1. MgZrGaAl [#47]: r2SCAN L* value 78, color coordinate a* -2, yellowness (b*) 0.00, chroma C* 2